first intermediate in the aqueous cleavage of the Si-Si bond of Si(OSiH3)2(SiH3)-SiH3 (a cluster model of silicon under its native oxide) by HF2⁻, 3 further explicit waters, etchant at 1 mol/L, associative path; at this point: adduct by ωB97M-V/SMD//B3LYP-D4 → Wiberg bond index of the Si–Si bond to the leaving group 0.91, IAO net charge q(Si) of the central atom 1.11 e, IAO atomic charge on the departing Si atom 0.31 e, bond order (Wiberg) of the new Si–F linkage 0.36
second transition state in the aqueous cleavage of the Si-Si bond of Si(OH)3-SiH3 (a cluster model of silicon) by HF with acetic acid, 3 further explicit waters, etchant at 1 mol/L, its parts already together, associative path; at this point: Si-Si breaks and H transfer by ωB97M-V/SMD//B3LYP-D4 → Wiberg bond index of the Si–Si bond to the leaving group 0.16, IAO net charge q(Si) of the central atom 1.95 e, IAO atomic charge on the departing Si atom -0.30 e
second intermediate in the aqueous cleavage of the Si-Si bond of SiH2(OH)-Si(SiH3)2GeH3 (a cluster model of SiGe) by HF2⁻, 3 further explicit waters, etchant at 1 mol/L, associative path; at this point: adduct by ωB97M-V/SMD//B3LYP-D4 → Wiberg bond index of the Si–Si bond to the leaving group 0.93, IAO net charge q(Si) of the central atom 0.95 e, IAO atomic charge on the departing Si atom -0.19 e, bond order (Wiberg) of the new Si–F linkage 0.45
transition state in the aqueous oxidation of the Si-Si bond of SiH2(SiH3)-SiH3 (a cluster model of silicon) by H2O2 with HF, 3 further explicit waters, etchant at 1 mol/L, its parts already together, one-step oxidation; at this point: 2 Si-O bonds form, Si-Si breaks, O-O breaks and 2 H transfers by ωB97M-V/SMD//B3LYP-D4 → Wiberg bond index of the Si–Si bond to the leaving group 0.73, IAO net charge q(Si) of the central atom 0.17 e, IAO atomic charge on the departing Si atom 0.63 e, Wiberg bond index of the forming Si–O bond 0.16
the first intermediate in the aqueous cleavage of the Si-Si bond of Si(OH)-Si across the dimer of a nine-atom cage cut from Si(100) and capped with H (a cluster model of silicon) by HF2⁻, 3 further explicit waters, etchant at 1 mol/L, associative path; at this point: adduct by ωB97M-V/SMD//B3LYP-D4 → Wiberg bond index of the Si–Si bond to the leaving group 0.90, IAO net charge q(Si) of the central atom 0.78 e, IAO atomic charge on the departing Si atom -0.02 e, bond order (Wiberg) of the new Si–F linkage 0.31
first intermediate in the aqueous oxidation of the Si-Si bond of SiHF2-SiH3 (a cluster model of silicon) by HO2⁻, 3 further explicit waters, etchant at 1 mol/L, multistep oxidation; at this point: adduct by ωB97M-V/SMD//B3LYP-D4 → Wiberg bond index of the Si–Si bond to the leaving group 0.93, IAO net charge q(Si) of the central atom 1.31 e, IAO atomic charge on the departing Si atom 0.31 e, bond order (Wiberg) of the new Si–O linkage 0.33
first transition state in the aqueous cleavage of the Si-Si bond of SiH(SiH3)2-SiH3 (a cluster model of silicon) by water (helped by H3PO4), 3 further explicit waters, etchant at 1 mol/L, associative path; at this point: Si-O forms and 2 H transfers by ωB97M-V/SMD//B3LYP-D4 → Wiberg bond index of the Si–Si bond to the leaving group 0.74, IAO net charge q(Si) of the central atom 0.33 e, IAO atomic charge on the departing Si atom 0.17 e, Wiberg bond index of the forming Si–O bond 0.33
second transition state in the aqueous cleavage of the Si-Si bond of SiH(SiH3)2-SiH3 (a cluster model of silicon) by water (helped by ethylenediamine), 3 further explicit waters, etchant at 1 mol/L, associative path; at this point: Si-Si breaks and H transfer by ωB97M-V/SMD//B3LYP-D4 → Wiberg bond index of the Si–Si bond to the leaving group 0.25, IAO net charge q(Si) of the central atom 0.61 e, IAO atomic charge on the departing Si atom -0.16 e
the second transition state in the aqueous oxidation of the Si-Si bond of Si(SiH3)(SnH3)(OH)-SiH3 (a cluster model of SiGeSn) by peracetic acid, 3 further explicit waters, etchant at 1 mol/L, multistep oxidation; at this point: Si-O forms, Si-Si breaks, O-O breaks and 2 H transfers by ωB97M-V/SMD//B3LYP-D4 → Wiberg bond index of the Si–Si bond to the leaving group 0.80, IAO net charge q(Si) of the central atom 0.81 e, IAO atomic charge on the departing Si atom 0.38 e
first transition state in the aqueous cleavage of the Si-Si bond of Si(AsH2)(SiH3)(OH)-SiH3 (a cluster model of silicon with arsenic) by HF, 3 further explicit waters, etchant at 1 mol/L, associative path; at this point: Si-F forms and 2 H transfers by ωB97M-V/SMD//B3LYP-D4 → Wiberg bond index of the Si–Si bond to the leaving group 0.93, IAO net charge q(Si) of the central atom 0.79 e, IAO atomic charge on the departing Si atom 0.32 e, Wiberg bond index of the forming Si–F bond 0.29
second transition state in the aqueous cleavage of the Si-Si bond of Si(SiH3)(PH2)(OH)-SiH3 (a cluster model of silicon with phosphorus) by water, 3 further explicit waters, in pure water, associative path; at this point: Si-Si breaks and 2 H transfers by ωB97M-V/SMD//B3LYP-D4 → Wiberg bond index of the Si–Si bond to the leaving group 0.17, IAO net charge q(Si) of the central atom 1.13 e, IAO atomic charge on the departing Si atom -0.26 e
second intermediate in the aqueous cleavage of the Si-Si bond of SiF-Si at a corner of a ten-atom cage cut from silicon and capped with H, as on a (111) face (a cluster model of silicon) by HF2⁻, 3 further explicit waters, etchant at 1 mol/L, associative path; at this point: with the bond broken and a new group on the center by ωB97M-V/SMD//B3LYP-D4 → Wiberg bond index of the Si–Si bond to the leaving group 0.04, IAO net charge q(Si) of the central atom 1.15 e, IAO atomic charge on the departing Si atom -0.25 e
third transition state in the aqueous cleavage of the Si-Si bond of SiF3-SiH3 (a cluster model of silicon) by HF2⁻, 3 further explicit waters, etchant at 1 mol/L, associative path; at this point: Si-Si breaks and H transfer by ωB97M-V/SMD//B3LYP-D4 → Wiberg bond index of the Si–Si bond to the leaving group 0.22, IAO net charge q(Si) of the central atom 2.00 e, IAO atomic charge on the departing Si atom -0.18 e
first intermediate in the aqueous cleavage of the Si-Si bond of SiF2-Si on an edge of a ten-atom cage cut from silicon and capped with H, as on a (100) face (a cluster model of silicon) by F⁻, 3 further explicit waters, etchant at 1 mol/L, associative path; at this point: adduct by ωB97M-V/SMD//B3LYP-D4 → Wiberg bond index of the Si–Si bond to the leaving group 0.89, IAO net charge q(Si) of the central atom 1.25 e, IAO atomic charge on the departing Si atom -0.04 e
intermediate in the aqueous cleavage of the Si-Si bond of SiH2(OH)-SiH2CH3 (a cluster model of carbon-doped silicon) by HF2⁻, 3 further explicit waters, etchant at 1 mol/L, associative path; at this point: adduct by ωB97M-V/SMD//B3LYP-D4 → Wiberg bond index of the Si–Si bond to the leaving group 0.95, IAO net charge q(Si) of the central atom 0.88 e, IAO atomic charge on the departing Si atom 0.56 e, bond order (Wiberg) of the new Si–F linkage 0.35
second transition state in the aqueous cleavage of the Si-Si bond of Si(SiH3)(OH)2-SiH3 (a cluster model of silicon) by water (helped by NH3), 3 further explicit waters, etchant at 1 mol/L, associative path; at this point: Si-Si breaks and H transfer by ωB97M-V/SMD//B3LYP-D4 → Wiberg bond index of the Si–Si bond to the leaving group 0.38, IAO net charge q(Si) of the central atom 1.39 e, IAO atomic charge on the departing Si atom -0.15 e
the intermediate in the aqueous oxidation of the Si-Si bond of SiH2(OH)-SiF3 (a cluster model of silicon) by HO2⁻, 3 further explicit waters, etchant at 1 mol/L, multistep oxidation; at this point: with the bond whole by ωB97M-V/SMD//B3LYP-D4 → Wiberg bond index of the Si–Si bond to the leaving group 0.83, IAO net charge q(Si) of the central atom 0.72 e, IAO atomic charge on the departing Si atom 1.62 e
second transition state in the aqueous oxidation of the Si-Si bond of Si(SiH3)2F-SiH3 (a cluster model of silicon) by peracetic acid, 3 further explicit waters, etchant at 1 mol/L, multistep oxidation; at this point: Si-O forms, Si-Si breaks, O-O breaks and 2 H transfers by ωB97M-V/SMD//B3LYP-D4 → Wiberg bond index of the Si–Si bond to the leaving group 0.72, IAO net charge q(Si) of the central atom 0.71 e, IAO atomic charge on the departing Si atom 0.40 e
the intermediate in the aqueous oxidation of the Si-Si bond of Si(OH)3-SiH3 (a cluster model of silicon) by HO2⁻, no further explicit waters, etchant at 1 mol/L, multistep oxidation; at this point: adduct by ωB97M-V/SMD//B3LYP-D4 → Wiberg bond index of the Si–Si bond to the leaving group 0.82, IAO net charge q(Si) of the central atom 1.53 e, IAO atomic charge on the departing Si atom 0.25 e
first transition state in the aqueous cleavage of the Si-Si bond of SiH2(SiH3)-SiH3 (a cluster model of silicon) by F⁻, 3 further explicit waters, etchant at 1 mol/L, associative path; at this point: Si-F forms by ωB97M-V/SMD//B3LYP-D4 → Wiberg bond index of the Si–Si bond to the leaving group 0.98, IAO net charge q(Si) of the central atom 0.38 e, IAO atomic charge on the departing Si atom 0.37 e, Wiberg bond index of the forming Si–F bond 0.16
the second transition state in the aqueous cleavage of the Si-Si bond of Si(SiH3)F2-SiH3 (a cluster model of silicon) by HF, 3 further explicit waters, etchant at 1 mol/L, associative path; at this point: Si-Si breaks and 2 H transfers by ωB97M-V/SMD//B3LYP-D4 → Wiberg bond index of the Si–Si bond to the leaving group 0.07, IAO net charge q(Si) of the central atom 1.64 e, IAO atomic charge on the departing Si atom -0.24 e
second transition state in the aqueous cleavage of the Si-Si bond of SiH-Si at a corner of a ten-atom cage cut from silicon and capped with H, as on a (111) face (a cluster model of silicon) by HF, 3 further explicit waters, etchant at 1 mol/L, associative path; at this point: Si-Si breaks and H transfer by ωB97M-V/SMD//B3LYP-D4 → Wiberg bond index of the Si–Si bond to the leaving group 0.08, IAO net charge q(Si) of the central atom 0.71 e, IAO atomic charge on the departing Si atom -0.27 e
the first transition state in the aqueous cleavage of the Si-Si bond of Si(SiH3)(OH)2-SiH3 (a cluster model of silicon) by water (helped by HF), 3 further explicit waters, etchant at 1 mol/L, direct path with no adduct; at this point: Si-O forms, Si-Si breaks and H transfer by ωB97M-V/SMD//B3LYP-D4 → Wiberg bond index of the Si–Si bond to the leaving group 0.27, IAO net charge q(Si) of the central atom 1.43 e, IAO atomic charge on the departing Si atom -0.21 e, Wiberg bond index of the forming Si–O bond 0.63
the first transition state in the aqueous cleavage of the Si-Si bond of SiF-Si across the dimer of a nine-atom cage cut from Si(100) and capped with H (a cluster model of silicon) by HF, 3 further explicit waters, etchant at 1 mol/L, associative path; at this point: Si-F forms and H transfer by ωB97M-V/SMD//B3LYP-D4 → Wiberg bond index of the Si–Si bond to the leaving group 0.93, IAO net charge q(Si) of the central atom 0.71 e, IAO atomic charge on the departing Si atom 0.01 e, Wiberg bond index of the forming Si–F bond 0.20